| Crystal | System | Theory | Remark | Length of the shortest vanadium–oxygen bond [Å] | Distance from V to its farthest bonded O neighbor [Å] | Adsorbate–surface V–N bond length [Å] | Vertical offset Δz from the highest non-H atom of the pre-adsorption surface [Å] |
|---|---|---|---|---|---|---|---|
| β-Si3N4(0001) with 6.0 NH2 and 6.0 NH per nm² | V atom (in C6H14O3V; bonded to 3 O, and to N of the surface) of the adsorbed product of the step N-H* + VO(OiPr)3 → N-VO(OiPr)2* + iPrOH, coverage 0.67 per nm² | r2SCAN+rVV10 | the product may have lower forms | 1.58 | 1.78 | 1.83 | 1.7 |